{"compound": "In6Ga2Bi", "space_group": "C2/m", "method": "HISS", "theoretical VBM–CBM gap [eV]": 0.00}
{"compound": "AuIn", "system": "film with its surfaces parallel to the (001) planes, about 13 Å thick", "method": "MVS", "work function Φ [eV]": 4.41}
{"compound": "In3SnBi", "space_group": "C2/m", "system": "(110) surface plane, 8.3 Å film", "method": "r²SCAN", "work function Φ [eV]": 3.98}
{"compound": "Ti3NbFe2", "space_group": "P4/mmm", "system": "(110) surface plane, 6.2 Å film", "method": "MGGAC", "work function Φ [eV]": 4.37}
{"compound": "CaAu2In2", "system": "film with its surfaces parallel to the (100) planes, about 9 Å thick (on the ordered crystal's own axes), with Sn for the outermost In", "method": "r²SCAN", "work function Φ [eV]": 4.17}
{"compound": "Mo4As3P", "space_group": "Pm", "system": "Ni replacing As (site 1 of 3), 1 in 12", "method": "BEEF-vdW", "remark": "doubtful: it includes the strain energy of another functional's geometry", "substitutional energy [eV]": 1.26}
{"compound": "MoSi2-type Au2Al", "space_group": "I4/mmm", "system": "In replacing Al, 1 in 9", "method": "r²SCAN", "DOS within ~0.4 eV of E_F [states/eV per atom]": 0.233}
{"compound": "Mg2Zr2PdAuIn2", "space_group": "P-4m2", "method": "GGA-PBEsol", "volume per atom [Å^3/atom]": 19.3}
{"compound": "Cd2ZnS2Te", "space_group": "P3m1", "system": "(11-20) surface plane, 10.4 Å film", "method": "HSE", "VBM depth below vacuum [eV]": 5.67}
{"compound": "Na3Sr3Sb2Bi", "system": "film with its surfaces parallel to the (10-10) planes, about 14 Å thick (on the ordered crystal's own axes)", "method": "GGA-PBEsol", "EA [eV]": 2.42}
{"compound": "ZnAl3", "space_group": "C2/m", "method": "PET-OMat-S (machine-learned potential)", "formation energy from the elements [eV per atom]": 0.01}
{"compound": "CaPdF5", "space_group": "C2/c", "system": "O replacing F (site 1 of 3), 5% O", "method": "LDA", "remark": "doubtful: a missing or small moment may come from starting with too little spin, or none", "M_tot per cell [μ_B]": 1, "largest local spin magnetic moment μ_spin [μ_B]": 0.590}
{"compound": "Nb10Ga6C", "space_group": "P-31m", "system": "Ti replacing Nb (site 1 of 3), 1 in 30", "method": "r2SCAN+D3(BJ)-ATM", "DOS within ~0.4 eV of E_F [states/eV per atom]": 0.535}
{"compound": "BaPd6Si4", "space_group": "P-6m2", "system": "neutral Si self-interstitial, 33-atom cell, from the pure elements", "method": "r2SCAN+D3(BJ)+SOC", "remark": "doubtful: it includes the strain energy of another functional's geometry", "ΔE_f [eV]": 1.74}
{"compound": "Ba8Sr2Ca", "space_group": "P-1", "system": "neutral missing Sr atom, 33-atom cell", "method": "r²SCAN", "average outward movement of the atoms coordinating the defect site [Å]": -0.178, "maximum atomic displacement in the host lattice [Å]": 0.297}
{"compound": "chromium dioxide", "space_group": "Pnma", "system": "S replacing O (site 2 of 2), 12.5% S", "method": "LAK", "DOS within ~0.4 eV of E_F [states/eV per atom]": 0.328, "electron spin polarization in an energy window around E_F [%]": 90.63, "largest local spin magnetic moment μ_spin [μ_B]": 2.488}